Computed values

PBE gives Fe₃Ni₃Si₂ [Pmmm, No. 47] a computed band-gap energy of 0.00 eV.